DFT results

A two-dimensional (2D) nanosheet of GaSe (bilayer, 0° twist, Se over deeper-lying Se) was studied in PBEsol+D3(BJ), where its E_vac − E_VBM equals 5.25 eV.